compound & case & method & remark & isotropic component of the ⁹¹Zr hyperfine tensor [MHz] \\
\hline
baddeleyite (ZrO2) & Cl–Y defect pair (Cl_O–Y_Zr), charge -1, spin 1/2, on the O site with 3 Zr at a mean 2.09 Å, about C1 symmetry, nucleus: Zr with 7 O at 2.06 to 2.29 Å, 3.11 Å from the atom with the most spin & PBEsol on HSE06 geometries & hardly checked against measurements for such a metal; much of the isotropic part may be the PAW potential's error; the isotropic part is numerically unsure by about 3 MHz; the orbital term is left out, and may be large; the isotropic part lacks core polarization & 23.4 \\